Task: estimate the PBE0-D3(BJ)//ωB97X-D3(BJ) result for the gas-phase dissociative ionization e⁻ + SiMe3(OPh) → SiMe3 + OPh⁺ + 2 e⁻ (remark: not checked against measurements).
Answer: minimum energy thermochemically required for the reaction at 0 K 12.81 eV

Task: estimate the r²SCAN result for a +2 charged peroxide defect (self-trapped holes) in melt-quenched amorphous InGaZnO4 (270 K/ps) (on atoms within a few Å of an O site at the top of the valence band, originally bonded to Zn at 1.95 Å, In at 2.10 Å, Ga at 2.12 Å, Ga at 2.13 Å) (remark: a learned potential made the glass; not checked against measurements, and a related check on crystals missed; a single hole may be bound too weakly; one site in one model; includes a lasting rearrangement of the glass; the holes would rather be in the valence band).
Answer: (2+/1+) CTL below the CBM 1.79 eV and (2+/1+) CTL above the VBM -0.46 eV